We ran r2SCAN meta-GGA on an O atom (bonded to 2 Ga and 1 Zn; 3.04 Å from the defect) at interstitial H (charge +1; as a hydroxyl; nearest metals Ga at 2.3 Å, Ga at 2.4 Å, In at 2.6 Å, Ga at 3.0 Å and Ga at 3.0 Å) in amorphous InGaZnO4 (cooled at 3 K/ps) (remark: not checked against measurements; a learned potential made the glass; without the cell's charged background, about 0.2 eV higher per unit of positive charge; with the core hole its sign may differ) and found that its initial-state O 1s core-level binding energy shift relative to the O average in the defect-free film is 0.35 eV and its change in the atom's initial-state O 1s binding energy on introducing the defect is 0.18 eV.
We ran transition-state theory on ωB97M-V//r²SCAN+rVV10 on the reaction O-[C3H9Si]* + Zr(NMe2)4 → O-Zr(NMe2)3* + [C3H9Si]NMe2 (Zr(NMe2)4 = tetrakis(dimethylamido)zirconium) at a full inhibitor layer of (dimethylamino)trimethylsilane (bound by SiMe3(NMe2) + H* → SiC3H9* + C2H7N; 2.8 per nm²) on a-SiO$_{2}$ (4.1 OH/nm²) (surface cell area 1.45 nm², p = 10 Pa) (remark: not checked against measurements; one patch of a glass that a learned potential made; the slab has a lower form; with estimated vibrations) and found that its log k (base 10, k in s⁻¹) for the surface reaction from the adsorbed state at 250 °C is -12.3.